r²SCAN+rVV10 gives an isolated slab with 4 metal-atom layers built from bulk P21/c Hf<sub>0.5</sub>Zr<sub>0.5</sub>O<sub>2</sub> in the (001) orientation (layer-by-layer Hf/Zr alternation, 2 O per surface exchanged for F (2 F per O) in a 27 Å² cell) (remark: not checked against measurements) a cation layer 1 effective coordination number (layers numbered from the higher-vacuum-level side) of 6.5, a cation layer 2 effective coordination number (layers numbered from the higher-vacuum-level side) of 6.8, a cation layer 3 effective coordination number (layers numbered from the higher-vacuum-level side) of 6.8 and a cation layer 4 effective coordination number (layers numbered from the higher-vacuum-level side) of 6.5.
r²SCAN+rVV10 predicts that an unsupported (0001) nanosheet of 5 cation layers taken from the wurtzite polymorph of ZnO (P6_3mc) (bare, faces named by its polarization as cut) (remark: not checked against measurements; the film left that phase as it relaxed, and what it became depends on the search) has an effective CN in cation plane 1, counted from the surface toward which the polarization points of 3.1, an effective CN in cation plane 2, counted from the surface toward which the polarization points of 3.1, an effective CN in cation plane 3, counted from the surface toward which the polarization points of 3.2, an effective CN in cation plane 4, counted from the surface toward which the polarization points of 3.1 and an effective CN in cation plane 5, counted from the surface toward which the polarization points of 3.1.
r²SCAN+rVV10 gives a Pca2_1 HfO<sub>2</sub> (001) slab in vacuum (6 cation layers) (1 × (2 Cl in place of one O) on each side of the 26 Å² cell, polar c-axis, sides named by the as-cut polarization direction) (remark: not checked against measurements; the film left that phase as it relaxed, and what it became depends on the search) an effective CN in cation plane 1, counted from the surface toward which the polarization points of 5.5, an effective CN in cation plane 2, counted from the surface toward which the polarization points of 6.5, an effective CN in cation plane 3, counted from the surface toward which the polarization points of 6.8, an effective CN in cation plane 4, counted from the surface toward which the polarization points of 6.8, an effective CN in cation plane 5, counted from the surface toward which the polarization points of 6.6 and an effective CN in cation plane 6, counted from the surface toward which the polarization points of 5.5.
r²SCAN+rVV10 gives a free-standing (0001) film of 6 cation layers cut from wurtzite (P63mc) AlN (2×2 cell, with 3 × (OH⁻ added on the positive face and H⁺ added on the negative face) per 33 Å² cell) (remark: not checked against measurements) an effective CN in cation plane 1, counted from the surface toward which the polarization points of 4.4, an effective CN in cation plane 2, counted from the surface toward which the polarization points of 4.0, an effective CN in cation plane 3, counted from the surface toward which the polarization points of 4.0, an effective CN in cation plane 4, counted from the surface toward which the polarization points of 4.0, an effective CN in cation plane 5, counted from the surface toward which the polarization points of 4.0 and an effective CN in cation plane 6, counted from the surface toward which the polarization points of 3.9.